Calculated properties

According to HSE06, orthorhombic Cu<sub>2</sub>Ag<sub>3</sub>Au<sub>2</sub> (Cmmm, No. 65) (remark: doubtful: it includes the strain energy of another functional's geometry) has a formation energy of -0.03 eV/atom.
At the PBEsol level, monoclinic LuRb<sub>3</sub>F<sub>6</sub> (C2/m, No. 12) shows a formation energy of -3.29 eV/atom.
At the r2SCAN level, SrCa4S5 (C2/m) shows a formation energy of -2.47 eV/atom.
At the r2SCAN level, tetragonal InIr<sub>2</sub>W (P4/mmm, No. 123) shows a formation energy of -0.24 eV/atom.
According to r2SCAN, orthorhombic MgAs<sub>2</sub> (Pna2<sub>1</sub>, No. 33) has a formation energy of -0.40 eV/atom.
At the r2SCAN level, rhombohedral Sc<sub>4</sub>Si<sub>3</sub>GeO<sub>14</sub> (R-3m, No. 166) shows a formation energy of -3.26 eV/atom.
At the r2SCAN level, monoclinic HfBi<sub>2</sub>FeO<sub>6</sub> (P2<sub>1</sub>/c, No. 14) shows a formation energy of -1.97 eV/atom.
According to HSE06, trigonal Co<sub>8</sub>Rh<sub>5</sub>Ir<sub>3</sub> (P3m1, No. 156) (remark: doubtful: the cell isn't fully relaxed) has a formation energy of -0.09 eV/atom.
At the LDA level, monoclinic W<sub>2</sub>TaS<sub>4</sub>Te<sub>2</sub> (Cm, No. 8) (remark: doubtful: it includes the strain energy of another functional's geometry) shows a formation energy of -0.77 eV/atom.
According to MACE-MPA-0 (machine-learned potential), rhombohedral V<sub>2</sub>TiC<sub>2</sub> (R-3m, No. 166) has a formation energy of -0.65 eV/atom.
According to r2SCAN+SOC, cubic GaZnRhIr (F-43m, No. 216) has a formation energy of -0.53 eV/atom.
According to r2SCAN, rhombohedral InAu<sub>5</sub> (R32, No. 155) has a formation energy of -0.09 eV/atom.
Experiment gives PbSe (Fm-3m) a formation enthalpy of -102.9 kJ/mol (298 K). According to LDA, hexagonal PbSe (P6<sub>3</sub>/mmc, No. 194) (remark: doubtful: it includes the strain energy of another functional's geometry) has a formation energy of -0.42 eV/atom.
At the r2SCAN+SOC level, monoclinic Y<sub>6</sub>N<sub>5</sub>F (C2/m, No. 12) shows a formation energy of -2.13 eV/atom.
According to PBEsol, orthorhombic ZnPdYb (Pnma, No. 62) has a formation energy of -0.68 eV/atom.
According to PBEsol, Y2Ta3NbGe4 (C222) (remark: doubtful: it relaxed to a cell whose proportions differ from the given one's by over 8%) has a formation energy of -0.60 eV/atom.
According to r2SCAN, orthorhombic CdSr<sub>2</sub>PAs (Cmc2<sub>1</sub>, No. 36) has a formation energy of -1.13 eV/atom.
According to LDA, orthorhombic CrInS<sub>3</sub> (Cmc2<sub>1</sub>, No. 36) (remark: doubtful: it includes the strain energy of another functional's geometry) has a formation energy of -0.68 eV/atom.
Experiment gives Ca3N2 (Ia-3) a formation enthalpy of -431 kJ/mol, or -0.8934 eV/atom (single crystal, 298 K). At the LDA level, trigonal Ca<sub>3</sub>N<sub>2</sub> (P-3m1, No. 164) (remark: doubtful: it includes the strain energy of another functional's geometry) shows a formation energy of -1.03 eV/atom.
According to r2SCAN, monoclinic Sn<sub>4</sub>Au<sub>2</sub>Ni (C2/m, No. 12) has a formation energy of -0.15 eV/atom.
According to SevenNet-l3i5 (machine-learned potential), tetragonal Pt<sub>2</sub>LaMg<sub>2</sub> (I4/mmm, No. 139) has a formation energy of -0.93 eV/atom.
According to PET-OMat-S (machine-learned potential), monoclinic AgAu<sub>8</sub>Pd<sub>2</sub> (C2/m, No. 12) has a formation energy of -0.09 eV/atom.
At the LDA level, Ca3Mg6SbP2As3 (P31m) (remark: doubtful: it includes the strain energy of another functional's geometry) shows a formation energy of -0.95 eV/atom.
According to GAM, a sheet of Sn2PtS6 (C2/m) (1 layer) (remark: doubtful: it includes the strain energy of another functional's geometry) has a formation energy of -0.20 eV/atom.
At the GAM level, orthorhombic NiCo<sub>4</sub> (Immm, No. 71) (remark: doubtful: it includes the strain energy of another functional's geometry) shows a formation energy of 0.04 eV/atom.
According to r2SCAN, orthorhombic Mg<sub>3</sub>SSe<sub>2</sub> (Immm, No. 71) has a formation energy of -1.53 eV/atom.
At the PET-OMat-S+D3(BJ) (machine-learned potential) level, a free-standing 2D crystal of orthorhombic Sn<sub>2</sub>CaS<sub>5</sub> (Pmmn, No. 59) (layer number N = 1) shows a formation energy of -0.81 eV/atom.
At the PBEsol level, rhombohedral CuNi<sub>2</sub>Ru (R3m, No. 160) shows a formation energy of 0.15 eV/atom.
According to rVV10, monoclinic SnWS<sub>2</sub>Se<sub>2</sub> (Cm, No. 8) has a formation energy of -0.29 eV/atom.
According to SevenNet-l3i5+D3(BJ) (machine-learned potential), trigonal SrBaS<sub>2</sub>O<sub>8</sub> (P-3m1, No. 164) has a formation energy of -2.29 eV/atom.
According to PET-OMat-S (machine-learned potential), Ni5PdC2 (C2) has a formation energy of 0.08 eV/atom.
At the PBEsol level, tetragonal Sn<sub>4</sub>MoNb (I4/mcm, No. 140) shows a formation energy of -0.06 eV/atom.